Computed values

According to r2SCAN+rVV10, the reaction O-H* + HfCp(OMe)3 → O-Hf(C5H5)(OMe)2* + MeOH (HfCp(OMe)3 = (cyclopentadienyl)trimethoxohafnium) at a full inhibitor layer of bis(dimethylamino)dimethylsilane (bound by SiMe2(NMe2)2 + H* → SiC4H12N* + C2H7N; 2.1 per nm²) on amorphous SiO2 surface with an OH density of 4.1 nm⁻² (A = 1.45 nm² per cell) (remark: not checked against measurements; one patch of a glass that a learned potential made; the slab has a lower form) has an energy of the transition state with respect to the separated reactants of -0.15 eV, an E_a from the adsorbed state of 0.61 eV, a ΔE_TS = E_TS(with inhibitor) − E_TS(without inhibitor), best site on each surface of 0.99 eV, a ΔE_rxn (separated reactants → adsorbed products) of -0.66 eV and a reaction energy including product desorption, relative to the separated reactants of -0.18 eV.